{"formula": "Ni1 Ti2 Zn3", "sg": "P6/mmm", "xc": "DFT-r2SCAN", "product of resistivity and electron mean free path along the least favourable axis [×10⁻¹⁶ Ω m²]": 24.9, "spin polarization of the current [%]": 13}
{"formula": "Bi1 C1 Ga1 Y4", "sg": "Cmcm", "xc": "DFT-r2SCAN", "product of resistivity and electron mean free path along the least favourable axis [×10⁻¹⁶ Ω m²]": 148}